Calculated properties

Within rev-vdW-DF2, the decomposition of surface-bound MoOF4 to surface-bound MoOF3 and F on Mo(110) with 10.7 coadsorbed H atoms per nm² (A = 1.12 nm²) (remark: the saddle is mainly another motion than the bond's breaking) is found to have a Mo–F distance in the transition state, breaking bond of 3.25 Å, an imaginary frequency of the transition state (magnitude, rigid slab) of 155 cm^-1, a total net Bader charge of the adsorbed species in the TS geometry of -1.92 e and a zero-point energy correction to the forward activation energy of -0.03 eV.